Simulation summary

We ran r²SCAN+rVV10 on LaSbSe (C2/m) and found that its energy to give off solid Se is 2.27 eV per Se atom.